* orthorhombic BaO₄Sr₃ (Cmmm), La replacing Ba, optimal growth conditions for forming the defect: r²SCAN with HSE06 band edges (remark: further charges may be stable) defect formation energy at mid-gap -1.65 eV
* rhombohedral CdMgO₂ (R3m), Pm replacing Cd, optimal growth conditions for forming the defect: r²SCAN with HSE06 band edges (remark: further charges may be stable) defect formation energy at mid-gap -0.26 eV
* cubic As₇In₈P (F4̄3m), Gd replacing In, crystallographic site 16e at (0.62, 0.62, 0.62), synthesis conditions most favoring the defect: r²SCAN+rVV10 with HSE06 band edges defect formation energy at mid-gap 1.77 eV
* lithiowodginite (LiO₈Ta₃), W replacing Ta, 8f site at (0.24, 0.09, 0.75), most favorable growth conditions for the defect: r²SCAN with HSE06 band edges defect formation energy at mid-gap -0.95 eV